Simulation summary

Compound & Method & Valence offset (film less substrate) [eV] & Conduction offset (film less substrate) [eV] \\
\hline
hexagonal CuAlO$_2$(10-10)/KZnF$_3$(100) heterojunction & r2SCAN+rVV10 with HSE06 band edges & 3.53 & 0.655 \\
InSiTe$_3$(0001)/hexagonal CdS(10-10) heterojunction & r2SCAN+rVV10 with HSE06 band edges & 0.507 & -0.811 \\